According to HISS, SrCaLa4In2N2 in I4/mmm (remark: doubtful: the cell and its end members may not have kept one structure) has a ΔH_mix relative to SrLa2InN (P4/mmm) and CaLa2InN (P4/mmm) of 1.943 meV per atom.